Computed values

Formula; Case; Method; Remark; Result
Pca2₁ ZrO₂ with 6.25% Er on cation sites, compensated by vacancies on 1.56% of O sites; in-plane lattice fixed to the polar phase's (111) plane at +2% biaxial strain, most stable orientation of this phase, one Zr₃₀Er₂O₆₃ special quasirandom structure; r2SCAN+rVV10; not checked against measurements; energy relative to the polar o-phase (Pca2_1) film 0.0 meV per formula unit
m-HfO₂; O self-interstitial paired with Nb substituting for Hf, charge -2, spin 1/2, about C1 symmetry, nucleus: O with 1 Nb at 2.03 Å, 3 Hf at 2.11 to 2.82 Å and 1 O at 2.31 Å, 2.03 Å from the atom with the most spin; r2SCAN on HSE06 geometries; -; "¹⁷O C_Q -2.04 MHz; Voronoi spin population of the atom 0.023 electrons"
clean AlN(10-10); ordered monolayer of the amine C6H7N (R-NH2 → RNH2*, R = phenyl); rev-vdW-DF2; "not checked against measurements; a small difference, which magnifies errors; at one density or more, protons moved, so the layer isn't quite the equation's product"; "differential reaction energy per molecule from 2.59 to 3.24 molecules/nm² (negative = favorable) -3.3 eV; differential reaction energy per molecule from 3.24 to 4.32 molecules/nm² (negative = favorable) -2.0 eV"
(001) face of germanium (2×1 structure, rest of the surface covered with H); band of the umbrella of GeH3 bonded to Ge (2 modes per cell) at the reacting site after the step Ge2H6(g) → GeH3* + GeH3* (at the two atoms of one dimer (bare Ge and bare Ge)), slab model with a cell area of 2.6 nm²; r2SCAN+rVV10; the product may have lower forms; "lowest harmonic normal-mode frequency within the band 756 cm-1; highest harmonic frequency in the band 772 cm-1; harmonic vibrational wavenumber for light polarised along the surface normal 772 cm-1; ω_harm (E ∥ surface) 756 cm-1"